Calculations on F7HfRb3 (space group Cm, no. 8) with r²SCAN yield a dNN(Hf–F) of 2.06 Å and a dNN(Rb–F) of 2.72 Å.

With r²SCAN, we obtain for Ni5Si3Y (space group Pnma, no. 62) a dNN(Ni–Si) of 2.24 Å and a dNN(Y–Si) of 2.91 Å.

With r²SCAN, we obtain for AlIrMnNb (space group F-43m, no. 216) a dNN(Mn–Al) of 2.64 Å, a dNN(Nb–Ir) of 2.64 Å and a dNN(Nb–Mn) of 2.64 Å.

With r2SCAN+rVV10, we obtain for CsInNpSe3 (space group P21/m, no. 11) a dNN(In–Se) of 2.68 Å, a dNN(Np–Se) of 2.88 Å and a dNN(Cs–Se) of 3.61 Å.

With r²SCAN, we obtain for P4Pd4Y3 (space group Immm, no. 71) a dNN(Pd–P) of 2.44 Å and a dNN(Y–P) of 2.88 Å.

With r²SCAN, we obtain for In2SrY3 (space group Pmc21, no. 26) a dNN(Y–In) of 3.09 Å and a NN Sr–Sr separation of 3.51 Å.

With r²SCAN, we obtain for As3C3Hf4Mo2 (space group C2/c, no. 15) a dNN(Mo–C) of 2.18 Å, a dNN(Hf–C) of 2.28 Å and a dNN(Mo–As) of 2.67 Å.

Calculations on BaCrO4Sr (space group P21/m, no. 11) with r2SCAN+U yield a dNN(Cr–O) of 1.75 Å, a dNN(Sr–O) of 2.48 Å and a dNN(Ba–O) of 2.69 Å.

Calculations on La5Pd6 (space group Cmmm, no. 65) with r²SCAN yield a NN Pd–Pd separation of 2.66 Å and a dNN(La–Pd) of 2.99 Å.

With r²SCAN, we obtain for GaScTa (space group P4/nmm, no. 129) a NN Ta–Ta separation of 2.78 Å, a dNN(Ta–Ga) of 2.81 Å and a dNN(Sc–Ga) of 2.83 Å.

With r²SCAN, we obtain for Cl2Nb2O7Pr2 (space group C2/m, no. 12) a dNN(Nb–O) of 1.91 Å, a dNN(Pr–O) of 2.45 Å and a dNN(Pr–Cl) of 2.90 Å.

Calculations on HfMn4Nb3 (space group P4/mmm, no. 123) with r²SCAN yield a dNN(Nb–Mn) of 2.64 Å and a dNN(Hf–Mn) of 2.68 Å.

With r²SCAN, we obtain for N6Sc2TaTi3 (space group C2/m, no. 12) a dNN(Ti–N) of 2.14 Å, a dNN(Ta–N) of 2.17 Å and a dNN(Sc–N) of 2.19 Å.

With r²SCAN, we obtain for Au2CuPd3 (space group Cmmm, no. 65) a dNN(Pd–Cu) of 2.65 Å, a dNN(Pd–Au) of 2.71 Å and a NN Au–Au separation of 2.80 Å.

With r²SCAN, we obtain for Ca2MgO6Tc (space group P21/c, no. 14) a dNN(Tc–O) of 1.88 Å, a dNN(Mg–O) of 2.04 Å and a dNN(Ca–O) of 2.32 Å.

With r²SCAN, we obtain for CuNi3Pd12 (space group P4/mmm, no. 123) a dNN(Ni–Pd) of 2.70 Å, a NN Pd–Pd separation of 2.70 Å and a dNN(Pd–Cu) of 2.71 Å.

With r²SCAN, we obtain for CsGe (space group I41/acd, no. 142) a NN Ge–Ge separation of 2.57 Å and a dNN(Cs–Ge) of 3.80 Å.

With r2SCAN+U, we obtain for Ca5Mn8O21Sr3 (space group P1, no. 1) a dNN(Mn–O) of 1.84 Å, a dNN(Ca–O) of 2.26 Å and a dNN(Sr–O) of 2.45 Å.

Calculations on C13H18Cl2FeN4O (space group P1, no. 1) with r2SCAN+rVV10 yield a dNN(N–H) of 1.02 Å, a dNN(H–C) of 1.08 Å, a dNN(N–C) of 1.16 Å, a dNN(C–O) of 1.25 Å, a dNN(N–Fe) of 2.09 Å and a dNN(H–Cl) of 2.19 Å.

With r²SCAN, we obtain for AsAuPd4 (space group C2/m, no. 12) a dNN(Pd–As) of 2.42 Å and a dNN(Au–As) of 2.79 Å.

With r²SCAN, we obtain for AlSbV6 (space group Pm-3, no. 200) a NN V–V separation of 2.29 Å, a dNN(V–Al) of 2.68 Å and a dNN(V–Sb) of 2.74 Å.

Calculations on Cu2Ga2YZr (space group P-6m2, no. 187) with r²SCAN yield a dNN(Cu–Ga) of 2.46 Å, a dNN(Zr–Cu) of 2.82 Å and a dNN(Y–Ga) of 3.09 Å.

With r2SCAN+U+rVV10, we obtain for Cl12Cu5Fe (space group P-1, no. 2) a dNN(Cu–Cl) of 2.28 Å and a dNN(Fe–Cl) of 2.39 Å.

With r²SCAN, we obtain for BaGa2Ge2Sr (space group P63/mmc, no. 194) a dNN(Ga–Ge) of 2.53 Å, a dNN(Sr–Ge) of 3.28 Å and a dNN(Ba–Ga) of 3.38 Å.